Simulation summary

At the PBEsol ΔSCF on r2SCAN+rVV10 geometries level, a surface Al atom (bonded to 3 N, and to O of the adsorbate; level with the adsorbate-free surface's top heavy atom; Al-N 1.78 to 1.92 Å, Al-adsorbate O 1.82 Å) beside intact adsorbed W(CO)6 on pristine AlN (10-10) facet (coverage 1.08 × 10¹⁴ cm⁻²) (remark: its lab check passed, but had no case like this; its calibration, in a metal, may not carry over; at best metastable, as a reacted form is lower; a bond of the surface opens) shows an Al 2p3/2 core ionization energy (relative to the vacuum level of the surface with no adsorbate, calibrated using one experimental peak) of 77.53 eV.
At the r2SCAN ΔSCF on r2SCAN+rVV10 geometries level, an Al atom (in C4H10Al; bonded to 2 C, and to Cl of the surface) of reacted AlEt3 (split into C4H10AlCl (with Cl from the slab, with no bond to the surface) and C2H5 (on Si)) on chlorine-passivated Si0.5Ge0.5(100)-2×1 surface (one Cl on each dimer atom) (coverage 0.82 × 10¹⁴ cm⁻²) (remark: its lab check passed, but had no case like this; one random arrangement of the alloy; its calibration, in a metal, may not carry over; other products may be lower) shows an Al 2p3/2 core ionization energy (relative to the vacuum level of the surface with no adsorbate, calibrated using one experimental peak) of 78.50 eV.
At the HSE06 ΔSCF on r2SCAN+rVV10 geometries level, a surface Al atom (bonded to 5 O, and to S of the adsorbate; level with the adsorbate-free surface's top heavy atom) beside reacted H2S (split into SH (on Al) and H (on O)) on bare alpha-Al2O3 (1-102) (coverage 0.82 × 10¹⁴ cm⁻²) (remark: its lab check passed, but had no case like this; its calibration, in a metal, may not carry over; other products may be lower) shows an Al 2p3/2 core ionization energy (relative to the vacuum level of the surface with no adsorbate, calibrated using one experimental peak) of 78.91 eV.
According to r2SCAN ΔSCF on r2SCAN+rVV10 geometries, an Al atom (bonded to 3 Cl, and to 2 N and Ga of the surface) of intact adsorbed AlCl3 on pristine GaN (10-10) facet (coverage 1.01 × 10¹⁴ cm⁻²) (remark: its lab check passed, but had no case like this; its calibration, in a metal, may not carry over; at best metastable, as a reacted form is lower) has an Al 2p3/2 core ionization energy (relative to the vacuum level of the surface with no adsorbate, calibrated using one experimental peak) of 80.10 eV.
At the RPBE ΔSCF on r2SCAN+rVV10 geometries level, a surface Al atom (bonded to 9 Al, and to C of the adsorbate; 0.1 Å above the adsorbate-free surface's top heavy atom) beside the adsorbed product of the step W(CO)6 → W(CO)5* + CO* on bare Al(111) (coverage 0.91 per nm²) (remark: its lab check passed, but had no case like this; the product may have lower forms) shows an Al 2p3/2 binding energy (referenced to the Fermi level, calibrated to one measured line) of 72.93 eV and an Al 2p3/2 BE shift from the substrate signal of 0.29 eV.
At the r2SCAN ΔSCF on r2SCAN+rVV10 geometries level, an Al atom (bonded to 2 C, and to F of the surface) of intact adsorbed AlEt3 on surface-fluorinated (-111)-oriented monoclinic HfO2 (fluorine areal density 18.3 nm⁻²) (coverage 0.76 × 10¹⁴ cm⁻²) (remark: its lab check passed, but had no case like this; the surface is metastable, as it has a lower form; partly dissociated, with a bond stretched by over 18%; its calibration, in a metal, may not carry over; a bond of the surface opens) shows an Al 2p3/2 core ionization energy (relative to the vacuum level of the surface with no adsorbate, calibrated using one experimental peak) of 80.14 eV.
According to r2SCAN ΔSCF on r2SCAN+rVV10 geometries, an Al atom (in AlCl2; bonded to 2 Cl, and to 3 O of the surface) of the adsorbed product of the step O-H* + AlCl3 → O-AlCl2* + HCl on hydroxylated monoclinic ZrO2(001), with 7.5 bridging OH per nm² (coverage 0.93 per nm²) (remark: its lab check passed, but had no case like this; its calibration, in a metal, may not carry over; the product may have lower forms) has an Al 2p3/2 core ionization energy (relative to the vacuum level of the surface with no adsorbate, calibrated using one experimental peak) of 79.18 eV.
According to PBEsol ΔSCF on r2SCAN+rVV10 geometries, an Al atom (in CH3Al; bonded to C, and to 3 O of the surface) of the adsorbed product of the step O-H* + O-AlMe2* → (O)2AlMe* + CH4 (earlier: AlMe3 monomer binds at O-H and loses Me as CH4) on hydroxylated hexagonal La2O3(0001), with 10.0 OH per nm² (coverage 0.83 per nm²) (remark: its lab check passed, but had no case like this; one of several forms of this termination; the surface is metastable, as it has a lower form; its calibration, in a metal, may not carry over; the product may have lower forms; a little less sure, as it converged slowly) has an Al 2p3/2 core ionization energy (relative to the vacuum level of the surface with no adsorbate, calibrated using one experimental peak) of 76.15 eV.
According to PBEsol ΔSCF on r2SCAN+rVV10 geometries, an Al atom (bonded to 9 Pt of the surface) of the adsorbed product of the step AlMe2* → AlMe* + Me* (earlier: AlMe3 monomer dissociates at its bond to Me) on pristine Pt(111) (coverage 0.94 × 10¹⁴ cm⁻²) (remark: its lab check passed, but had no case like this; one Me had left the Al atom beforehand, which the equation doesn't show; the program warned about the relaxation's electronic state; its calibration, in a metal, may not carry over; the product may have lower forms) has an Al 2p3/2 binding energy (referenced to the Fermi level, calibrated to one measured line) of 72.76 eV.